Simulation summary

| compound | space group | case | functional | remark | result |
|---|---|---|---|---|---|
| BaO2F | R3m | - | HSEsol | doubtful: the cells may be in different spin or electronic states, so their differences needn't come from the stated change | density of states within about 0.4 eV of the Fermi energy 0.708 states/eV per atom |
| Sr-Al compound SrAl | Cmcm | - | r²SCAN | - | density of states within about 0.4 eV of the Fermi energy 0.692 states/eV per atom |
| Sc-V-Ru compound Sc4VRu5 | P4/mmm | neutral Sc antisite on the Ru site (Sc_Ru) (site 2 of 3), 40 atoms per supercell | HSE | - | density of states within about 0.4 eV of the Fermi energy 0.433 states/eV per atom |
| platinum gallium silicide (PtGaSi) | F-43m | Pb replacing Si (PbSi), site fraction 1/8 | AM05 | - | density of states within about 0.4 eV of the Fermi energy 0.302 states/eV per atom |
| famatinite Cu3SbS4 | I-42m | In replacing Sb (InSb), site fraction 1/4 | HSE | - | density of states within about 0.4 eV of the Fermi energy 0.301 states/eV per atom |
| Pt2Co4Ni3IrAl10 | Cm | - | GGA-PBEsol | - | density of states within about 0.4 eV of the Fermi energy 0.530 states/eV per atom; electron spin polarization in an energy window around E_F -9.32 %; maximum atom-resolved spin moment 0.628 Bohr magnetons; enthalpy of mixing ΔH_mix from the R3m end members PtCo2Ni2Al5 and PtCo2Ir2Al5 5.031 meV atom⁻¹ |
| Co-Ni-Cu compound Co3Ni3Cu | P63/m | neutral Ni antisite on the Cu site (NiCu), 28 atoms per supercell | GGA-PBEsol | - | density of states within about 0.4 eV of the Fermi energy 1.139 states/eV per atom; electron spin polarization in an energy window around E_F -68.28 %; net spin magnetic moment per cell 28.3 Bohr magnetons; maximum atom-resolved spin moment 1.708 Bohr magnetons |
| Hf-Ir-Ni compound Hf5IrNi2 | Fmmm | - | vdW-DF2 | - | density of states within about 0.4 eV of the Fermi energy 1.008 states/eV per atom |
| Ti2IrPdCu2Al2 | P-4m2 | Li substituting for Pd, 1 in 4 | HSE | - | density of states within about 0.4 eV of the Fermi energy 0.392 states/eV per atom |
| LaRu2Ga3 | P6/mmm | - | r2SCAN+SOC | - | density of states within about 0.4 eV of the Fermi energy 0.752 states/eV per atom |
| Ta-Mn-Ir compound TaMnIr2 | P4/mmm | neutral Mn vacancy (VMn), 32 atoms per supercell | GGA-PBEsol | - | density of states within about 0.4 eV of the Fermi energy 0.775 states/eV per atom; electron spin polarization in an energy window around E_F -26.84 %; net spin magnetic moment per cell 12.92 Bohr magnetons; maximum atom-resolved spin moment 2.297 Bohr magnetons |
| Ta2Pt3S2Se8 | C2/m | - | N12 | - | density of states within about 0.4 eV of the Fermi energy 0.316 states/eV per atom |
| cobalt selenide (Co3Se4) | I41/amd | P replacing Se (PSe), site fraction 1/16 | r²SCAN | - | density of states within about 0.4 eV of the Fermi energy 0.711 states/eV per atom |
| lanthanum cobalt iridium germanide (LaCoIrGe2) | I-4m2 | neutral native Ge interstitial (Ge_i), 25 atoms per supercell | r²SCAN | - | density of states within about 0.4 eV of the Fermi energy 0.505 states/eV per atom |
| Cr3Si-type Ti3Pt | - | Co replacing Pt (CoPt), site fraction 1/8 | GGA-PBEsol | - | density of states within about 0.4 eV of the Fermi energy 1.249 states/eV per atom |
| A15 Nb3Pt | Pm-3n | Zn replacing Pt (ZnPt), site fraction 1/8 | WC | - | density of states within about 0.4 eV of the Fermi energy 1.029 states/eV per atom |
| ZrNbW4 | F-43m | neutral Nb-on-W antisite, 24-atom cell | MS-PBEl | - | density of states within about 0.4 eV of the Fermi energy 0.524 states/eV per atom |
| tin titanium niobium sulfide (SnTiNb2S8) | C2 | Bi replacing Sn (BiSn), site fraction 1/4 | rVV10 | - | density of states within about 0.4 eV of the Fermi energy 0.433 states/eV per atom |
| TaB | Cmcm | Nb substituting for Ta, 7.14% Nb | r2SCAN+D3(BJ) | - | density of states within about 0.4 eV of the Fermi energy 0.198 states/eV per atom |
| Hf2NbC3 | P-3m1 | Ti substituting for Hf, 1 in 8 | r2SCAN+rVV10 | - | density of states within about 0.4 eV of the Fermi energy 0.237 states/eV per atom |
| indium chromium nickel selenide (InCr4NiSe8) | F-43m | - | DFT-LDA | doubtful | density of states within about 0.4 eV of the Fermi energy 0.415 states/eV per atom; electron spin polarization in an energy window around E_F 71.21 %; maximum atom-resolved spin moment 3.197 Bohr magnetons |
| Ba-Zn-Al compound BaZn3Al4 | P4/mmm | Ge replacing Al (GeAl), site fraction 1/16 | r²SCAN | - | density of states within about 0.4 eV of the Fermi energy 0.312 states/eV per atom |
| cesium praseodymium cadmium telluride (CsPrCdTe3) | Cmcm | - | GGA-PBEsol | - | density of states within about 0.4 eV of the Fermi energy 0.941 states/eV per atom; electron spin polarization in an energy window around E_F 99.88 %; maximum atom-resolved spin moment 2.098 Bohr magnetons |
| Sr2MgGa3Al4 | C222 | Ba substituting for Sr, 1 in 6 | GGA-PBEsol | - | density of states within about 0.4 eV of the Fermi energy 0.285 states/eV per atom |